Hf on Si's site next to interstitial H in alpha-quartz SiO2 (P3221) (in its lowest form at each charge) was studied in HSE06 hybrid DFT (remark: not checked against measurements), where its E_f(strained) − E_f(unstrained) for q = +1 at EF = E_VBM, hydrostatic ΔV/V0 = -1.5% equals 60 meV, its E_f(strained) − E_f(unstrained) for q = +1 at EF = E_VBM, hydrostatic ΔV/V0 = +1.5% equals -55 meV, its change in defect formation energy at -2% biaxial strain in the (001) plane for charge state +1, with the Fermi level at the VBM equals 136 meV, its change in defect formation energy at +2% biaxial strain in the (001) plane for charge state +1, with the Fermi level at the VBM equals -127 meV, its change in defect formation energy at -1% strain under uniaxial stress along [100] for charge state +1, most favorable orientation, Fermi level at the VBM equals -15 meV and its change in defect formation energy at +1% strain under uniaxial stress along [100] for charge state +1, most favorable orientation, Fermi level at the VBM equals -60 meV. the product complex of the gas-phase silylation V(N(CH3)2)4 + SiH4 → V(N(CH3)2)3(SiH3) + HN(CH3)2 (doublet) was studied in PW6B95-D3(BJ)//ωB97X-D3(BJ) (remark: not checked against measurements), where its enthalpy minus the summed enthalpies of the isolated reactants, all at 298 K equals 49.3 kJ/mol.